Task: estimate the r2SCAN result for Sm18Si4As17 (P-3m1).
Answer: shear modulus 52 GPa and Young's modulus 129 GPa

Q: What does r2SCAN give for LiY₄AlSi₂ (Pmm2)?
A: The density is 3.92 g/cm³, the energy above competing phases is 151 meV/atom, the cohesive energy is 4.36 eV/atom and the states at Fermi level is 0.54 per eV per atom.

Q: What does r2SCAN give for Ni₆OsPt₈Zn (I4/mmm)?
A: The energy of formation is -0.13 eV per atom.

Task: estimate the LDA result for BaAg₂ (P6/mmm).
Answer: bulk modulus 45 GPa

Task: estimate the r2SCAN result for Ra₇H₁₂Cl₂ (P6̄).
Answer: shear modulus 17 GPa and Young's modulus 43 GPa

Task: estimate the HSE06 result for SnO(SO₄) (Pnma).
Answer: theoretical band gap 4.44 eV

Task: estimate the the study of a defect (r²SCAN, against HSE06's band edges) result for interstitial Ag in reidite (ZrSiO4) (I41/a).
Answer: defect's formation energy in mid-gap, under the growth that favours it 6.86 eV and mid-gap cost of interstitial Ag from its element 6.86 eV

Q: What does r2SCAN give for Ni₂Pt (P2/m)?
A: The density is 13.89 g/cm³, the energy above competing phases is 12 meV/atom, the cohesive energy is 5.09 eV/atom and the states at Fermi level is 0.77 per eV per atom.

Task: estimate the HSE06 result for ScInSe2 (P63/mmc).
Answer: theoretical least direct gap 1.61 eV and theoretical band gap with spin-orbit coupling 0.43 eV

Task: estimate the r2SCAN result for the (0001) surface plane of LuGe₇Te₂ (P3̄m1).
Answer: work function 5.55 eV

Task: estimate the HSE06 result for BiMn₇O₁₂ (C2/m) (remark: the magnetic order is undecided).
Answer: largest atomic moment 3.38 μB, magnetisation 1.57 T and lead of parallel spins over the best other order 0.0 meV per magnetic atom

Task: estimate the r²SCAN+rVV10 result for LiNiBi (Pnma).
Answer: shear modulus 15 GPa and Young's modulus 41 GPa

Q: What does rev-vdW-DF2 give for MoS3 (P21/m)?
A: The density is 4.58 g/cm³, the energy above competing phases is 312 meV/atom and the states at Fermi level is 0.60 per eV per atom.

Task: estimate the the study of adsorption in HSE06 (starting from r²SCAN's structures) result for the (0001) surface of LiBC (P63/mmc) (slab: large).
Answer: adsorption energy of H by HSE06 0.39 eV

Task: estimate the the study of a defect in HSE06 (with r²SCAN's lattice and size correction) result for interstitial H in InAlSb2 (I-42d).
Answer: defect's donor level by HSE06, below the conduction-band bottom 0.50 eV, defect's acceptor level by HSE06, above the valence-band top 0.72 eV, defect's deepest level by HSE06, from the nearer band edge 0.50 eV and formation energy of interstitial H⁺ at the valence-band top, from H2 gas, by HSE06 1.26 eV

Q: What does r2SCAN give for NaCaLa₄Pt₆As₆ (R3̄)?
A: The density is 9.28 g/cm³, the energy above competing phases is 13 meV/atom, the cohesive energy is 5.16 eV/atom and the states at Fermi level is 0.24 per eV per atom.

Q: What does r2SCAN give for the (1 0 0) surface plane of Mo₁₅N₁₆ (Cm)?
A: The surface energy is 2.33 J/m².

Task: estimate the r²SCAN+rVV10 result for Be₂GeSiAs₄ (P222₁).
Answer: density 4.53 g/cm³, energy above competing phases 1 meV/atom and cohesive energy 3.88 eV/atom

Q: What does HSE06 give for Sr₉Ta₅TeO₂₄ (P1)?
A: The energy of formation is -2.88 eV per atom.

Task: estimate the r2SCAN result for the (3 3 1) surface plane of WCo₆Ge (Fm3̄m).
Answer: surface energy 2.33 J/m²

Q: What does r²SCAN+U+rVV10 give for Ba2NiF6 (I4/mmm)?
A: The shear modulus is 37 GPa and the Young's modulus is 95 GPa.

Q: What does r²SCAN+rVV10 give for KY₂Ge₂Te₂ (R3̄m)?
A: The energy of formation is -1.17 eV per atom.

Q: What does band alignment (HSE06, as a correction to r²SCAN+rVV10) give for the (1 0 1) surface plane of KInSe₂ (C2/c) (against: water) (remark: a learned potential puts a cut that couldn't be used 0.11 J/m² lower)?
A: The margin for making hydrogen at pH 7 by HSE06 is 1.02 eV, the margin for making oxygen at pH 7 by HSE06 is 0.28 eV and the limiting margin for splitting neutral water by HSE06 at the most stable face is 0.28 eV.

Task: estimate the r²SCAN+rVV10 result for In₃W₄N₆ (P6̄m2).
Answer: bulk modulus 207 GPa